Computed values

AuAlSiSe4 (I-4) was studied in PBEsol, where its second-order elastic constant C13 equals 33.99 GPa, its second-order elastic constant C33 equals 64.68 GPa, its second-order elastic constant C44 equals 29.41 GPa, its Poisson's ratio (Hill) equals 0.272, its longitudinal sound speed in the polycrystalline material equals 3.561 km s⁻¹ and its speed of sound (shear waves, polycrystal) equals 1.992 km s⁻¹. Within PBEsol, SrLa (P-6m2) is found to have a second-order elastic constant C13 of 8.33 GPa, a second-order elastic constant C33 of 42.63 GPa, a second-order elastic constant C44 of 10.74 GPa, a polarization-averaged intraband plasma energy of 2.761 eV, an intraband plasma energy for polarisation parallel to the basal plane of 2.635 eV and a ħω_p,c of 2.998 eV.